Calculated properties

Crystal, Symmetry, Method, "E_mix (ref. AgGaSTe and AgAlSTe, both I212121) [meV atom⁻¹]"
Ag2AlGaS2Te2, C2, r²SCAN, 0.696